DFT results

When RbWTe3 (P63/mmc) is calculated with r2SCAN meta-GGA, the largest atomic magnetic moment is 1.03 μB, the saturation magnetization is 0.06 T, the unsigned degree of spin polarisation at E_F is 42 % and the energy of the lowest non-ferromagnetic order relative to the ferromagnetic state is 22 meV per magnetic atom.
We ran r2SCAN+rVV10 on ReCl4 (Fdd2) and found that its density is 4.80 g/cm^3, its E_hull (compound itself excluded from the hull) is 44 meV/atom and its cohesive energy is 3.50 eV atom⁻¹.